crystal, system, functional, remark, result
glassy InGaZnO4, "In atom (bonded to 5 O; 3.30 Å from the defect) at interstitial H (charge +1; as a hydroxyl; nearest metals Ga at 2.5 Å, In at 2.6 Å, In at 2.8 Å, Zn at 2.8 Å and Ga at 2.8 Å)", HSE06 on r2SCAN geometries, "such values missed their lab check, which had only other elements; a learned potential made the glass", quadrupole coupling C_Q of ¹¹⁵In 236 MHz
"model SiOCH: methylated a-SiO2, 2.8 Si-CH3 nm⁻², 1.4 OH nm⁻²", "reaction O-H* + AlHMe2 → O-AlHMe* + CH4 (AlHMe2 = hydridodimethylaluminium), 1.45 nm² cell", r2SCAN+rVV10, this method missed its lab check on barriers; one patch of a glass that a learned potential made; the slab may have a lower form, activation barrier (from the adsorbed state) 0.53 eV; transition-state energy (relative to the separated reactants) -0.60 eV